Calculated properties

According to BEEF-vdW, In substituting for Ge in SnGeSi6 (space group Pmm2) (1 in 4) (remark: doubtful) has a substitution energy E_sub of 1.07 eV. According to MACE-MPA-0 (machine-learned potential), AgAlSeSO8 (space group Cm) has an enthalpy of formation of -1.46 eV atom⁻¹. At the DFT-LDA level, a sheet of W2S3Te (space group C2/m) (2 layers) shows an E_vac − E_VBM of 4.52 eV. According to r2SCAN+D3(BJ)-ATM, the (11-20) surface of Sc2CuGa3 (space group P3m1) (10.5 Å film) has a surface formation energy of 1.79 J m⁻². According to HSE, a (0 0 1)-oriented surface of La3GeS2 (space group Immm, no. 71) (12.5 Å film) (remark: doubtful: it includes the strain energy of another functional's geometry) has a surface formation energy of 0.81 J m⁻². According to GGA-PBEsol, a (1 0 1)-oriented surface of Pd2Pt4Mg2B (space group I4/mmm, no. 139) (18.6 Å film) has a workfunction of 5.06 eV. According to GGA-PBEsol, Bi on the Ca site in La2CaSe4 (space group P2/m, no. 10) (1 in 4) has a substitution energy E_sub of 4.29 eV. According to HISS, Ti on the La site in LaCN2F (space group Cmcm, no. 63) (1 in 6) has a calculated largest energy gap near the Fermi level of 3.900 eV, a calculated energy gap between occupied and unoccupied states of 3.900 eV, a net spin magnetization integrated over the cell of 1 Bohr magnetons and a largest on-site spin moment of 0.840 Bohr magnetons.